formula	symmetry	case	method	result
Ti6AlC4	Cmcm	neutral Al vacancy (V(Al)), Al-rich	r2SCAN	defect formation energy 2.11 eV
B3AsO6	P212121	-	r²SCAN+rVV10	net moment 0.00 μB/atom